First-principles data

HSE06 run on Ge5 S4 Se4 Sn3, 2D sheet, in-plane εxx = εyy = +1% (remark: doubtful) finished: electron affinity = 3.77 eV
HSE06@PBE run on gallium telluride, 2D sheet finished: electron affinity = 3.64 eV
PBE run on Bi1 I6 Sb1, 2D sheet, uniaxial strain εxx = -2%, x ∥ shortest lattice vector finished: electron affinity = 4.00 eV
HSE06@PBE run on germanium monosulfide, 2D sheet finished: electron affinity = 2.94 eV